First-principles data

compound, space group, method, result
MnPd4, I4/m, r²SCAN, shear modulus 54 GPa; Young's modulus 146 GPa
hexagonal YScVFe₃, No. 186, r²SCAN, bulk modulus 87 GPa